Computed values

With DFT (r2SCAN), we obtain for ZrWCoSi2 in I-4m2 ((001) biaxial strain, ε = +3%) a calculated band gap of 0.00 eV.
With DFT (LDA), we obtain for Pb2LaTaO6 in R-3 a calculated band gap of 2.75 eV.
Calculations on Cu2InNiF8 in Cmmm with rev-vdW-DF2 yield a calculated band gap of 0.00 eV.
Calculations on rutile iridium oxide ([100], [001] shear strain component = +3.38%) with DFT (r2SCAN) yield a calculated band gap of 0.00 eV. Measurements on unstrained IrO2 (rutile, P42/mnm) find a band gap of 0 eV (metallic, no gap).
Calculations on Pb2Sn4CdHgTe8 in Fmmm with hybrid DFT (HSE06) yield a calculated band gap of 0.00 eV.
Calculations on Nb5AlC2 in P-6m2 (on the lattice of Zr5AlC2) with MN12-SX yield a calculated band gap of 0.00 eV.
With B3LYP, we obtain for Ba4As2O in I4mm a calculated band gap of 1.73 eV.
With r2SCANh, we obtain for C6H6O4 in P2_1 (at a pressure of 1 GPa) a calculated band gap of 4.33 eV.
With DFT (LDA), we obtain for Ga2Al2N3As in Cm (using the Ga2Al2N3P cell parameters) a calculated band gap of 0.00 eV.
Calculations on Ta6PtAl in Pm-3 (using the V6PtAl cell parameters) with hybrid DFT (HSE06) yield a calculated band gap of 0.00 eV.
With GW (G0W0 from HSE06), we obtain for In2TeSe in Fmmm (-0.75% biaxial strain in the (010) plane) a calculated band gap of 0.54 eV.
Calculations on ZnBAsO5 in P3_121 with hybrid DFT (HSE06) yield a calculated band gap of 3.77 eV.